Calculated properties

At the r2SCAN level, monoclinic sodium gallium hydride Na2Ga3H11 in Pm, No. 6 shows a heat of formation of -0.09 eV per atom.
At the r2SCAN level, chalcopyrite MgSiAs2 in I-42d shows a heat of formation of -0.42 eV per atom.